Compound; Method; Remark; Φ_Bn [eV]; Φ_Bp [eV]
tetragonal TiAlN2(001) [rock salt (100)]/rhombohedral NaHF2(11-20); r²SCAN+rVV10 with HSE06 band edges; this method failed a lab check: a barrier's change between two metals on one substrate; 1.08; 8.33